1. Ti-Ag compound Ti2Ag (I4/mmm): PBEsol volume 16.6 Å3/atom
2. ordered In0.2Ga0.4Al0.4Sb (Cm): PET-MAD-S 1.6+D3(BJ) (machine-learned potential) volume 29.8 Å3/atom